Calculated properties

When a ZnPdSr2Si6(010) slab (Cm, no. 8) (8.8 Å thick) is calculated with WC (remark: doubtful), the mean density of states in a window of roughly ±0.2 eV centred on EF is 0.307 states/eV per atom.

When a sheet of HfSeTe (P3m1) (2 layers) is calculated with PBE+D3(BJ), the mean density of states in a window of roughly ±0.2 eV centred on EF is 0.202 states/eV per atom.

We ran PBEsol on a B33 NiHf(001) slab (12.0 Å thick) and found that its mean density of states in a window of roughly ±0.2 eV centred on EF is 0.768 states/eV per atom.

When a Pb2Al2La(10-11) slab (P-3m1, no. 164) (3.6 Å thick) is calculated with LDA, the mean density of states in a window of roughly ±0.2 eV centred on EF is 0.684 states/eV per atom.

We ran LDA on a SnZnHf4(010) slab (C2/m, no. 12) (7.3 Å thick) and found that its mean density of states in a window of roughly ±0.2 eV centred on EF is 0.919 states/eV per atom.

When Fe3NiSi2 (Amm2) is calculated with PBEsol, the mean density of states in a window of roughly ±0.2 eV centred on EF is 0.804 states/eV per atom, the spin polarization near the Fermi level is -28.95 % and the highest spin magnetic moment among all atomic sites is 1.796 μ_B.

We ran optB86b-vdW on a (100) film of VO2 (about 9 Å thick) and found that its mean density of states in a window of roughly ±0.2 eV centred on EF is 0.417 states/eV per atom, its spin polarization near the Fermi level is 93.57 % and its highest spin magnetic moment among all atomic sites is 1.365 μ_B.

When a NiSi(001) slab (Pmmn, no. 59) (14.0 Å thick) is calculated with PBE, the mean density of states in a window of roughly ±0.2 eV centred on EF is 0.399 states/eV per atom.

We ran PBE on In3NAsSb (P3m1, no. 156) and found that its mean density of states in a window of roughly ±0.2 eV centred on EF is 0.192 states/eV per atom.

We ran r2SCAN+rVV10 on Sn2VS6 (C2/m, no. 12) and found that its mean density of states in a window of roughly ±0.2 eV centred on EF is 0.190 states/eV per atom, its spin polarization near the Fermi level is 79.80 % and its highest spin magnetic moment among all atomic sites is 1.157 μ_B.

When an isolated sheet of TiSSe (R3m, no. 160) (thickness of 5 layers) is calculated with LDA, the mean density of states in a window of roughly ±0.2 eV centred on EF is 0.291 states/eV per atom.

We ran PBE on NiCoFe2 (P4/mmm, no. 123) and found that its mean density of states in a window of roughly ±0.2 eV centred on EF is 1.197 states/eV per atom, its spin polarization near the Fermi level is -73.64 %, its highest spin magnetic moment among all atomic sites is 2.821 μ_B, its second-order elastic constant C11 is 182.9 GPa, its second-order elastic constant C12 is 196.0 GPa and its second-order elastic constant C13 is 165.3 GPa.

When Ir3Pt (P63/mmc) is calculated with r2SCAN, the mean density of states in a window of roughly ±0.2 eV centred on EF is 1.494 states/eV per atom.

When a rutile MoO2(001) slab (P42/mnm, no. 136) (5.4 Å thick) is calculated with r2SCAN, the mean density of states in a window of roughly ±0.2 eV centred on EF is 0.228 states/eV per atom.

When the (100) surface of MnP-type PtGe (Pnma) (8.7 Å film) is calculated with PBE, the mean density of states in a window of roughly ±0.2 eV centred on EF is 0.447 states/eV per atom.

When a CdAg2(001) slab (Immm, no. 71) (18.0 Å thick) is calculated with PBE, the mean density of states in a window of roughly ±0.2 eV centred on EF is 0.310 states/eV per atom.

When TaNbN2 (P-6m2) is calculated with PBE, the mean density of states in a window of roughly ±0.2 eV centred on EF is 0.188 states/eV per atom and the mean magnitude of the group velocity on the Fermi surface is 4.596 10⁵ m/s.

When RuWO4 (Cmmm, no. 65) is calculated with PBE, the mean density of states in a window of roughly ±0.2 eV centred on EF is 0.481 states/eV per atom, the isotropic shear modulus μ (Hill approximation) is 105.7 GPa and the VRH-averaged elastic modulus E is 278.8 GPa.

We ran LDA on rutile RhO2 and found that its mean density of states in a window of roughly ±0.2 eV centred on EF is 0.617 states/eV per atom.

When a Ni2KSe2(100) slab (I4/mmm, no. 139) (3.9 Å thick) is calculated with PBEsol, the mean density of states in a window of roughly ±0.2 eV centred on EF is 0.783 states/eV per atom.

When an isolated sheet of CrSeTe (P3m1, no. 156) (thickness of 2 layers) is calculated with PBEsol, the mean density of states in a window of roughly ±0.2 eV centred on EF is 0.540 states/eV per atom, the spin polarization near the Fermi level is 65.73 % and the highest spin magnetic moment among all atomic sites is 2.458 μ_B.

When a MgCuS2(100) slab (C2/m, no. 12) (6.7 Å thick) is calculated with RPBE, the mean density of states in a window of roughly ±0.2 eV centred on EF is 0.527 states/eV per atom.

We ran PBE on AlGaInBSb4 (Cm, no. 8) and found that its mean density of states in a window of roughly ±0.2 eV centred on EF is 0.087 states/eV per atom.

When a ZrHf2C3(10-10) slab (P-3m1, no. 164) (5.7 Å thick) is calculated with r2SCAN, the mean density of states in a window of roughly ±0.2 eV centred on EF is 0.639 states/eV per atom.